We ran GFN1-xTB (tight binding) on WZ GaAs and found that its lowest Γ-point phonon frequency excluding acoustic modes (imaginary reported as negative) is 46.29 1/cm.
When CdZn3Te4 (space group #156) (+2.4% (0001) biaxial strain) is calculated with GGA-PBEsol, the harmonic average of the effective mass of holes over crystal directions is 0.210 m₀, the total energy per atom referenced to zero strain is 8.954 meV atom⁻¹ and the average in-plane stress (tensile positive) is 2.052 GPa.
We ran r2SCAN meta-GGA on NbMoCSi (space group #160) and found that its calculated band gap is 0.00 eV.
When Ba2LaTaO6 (space group #12) is calculated with GGA-PBEsol (remark: doubtful), the m_e* is 0.77 m₀.
When Ti3W3C5 (space group #8) (+0.8% (001) biaxial strain) is calculated with optB88-vdW, the density of states within about 0.4 eV of the Fermi energy is 0.368 states/eV per atom.
When CuAu-ordered InGaSb2 is calculated with DFT-LDA, the atomic volume is 31.1 Å^3/atom.
When SiGe5N8 (space group #6) (-3% (001) biaxial strain) is calculated with PET-OMat-S (machine-learned potential), the total energy per atom referenced to zero strain is 25.89 meV atom⁻¹ and the average in-plane stress (tensile positive) is -11.46 GPa.
When Ag3Bi2PS6 (space group #164) is calculated with TPSS (remark: doubtful), the density of states within about 0.4 eV of the Fermi energy is 0.084 states/eV per atom.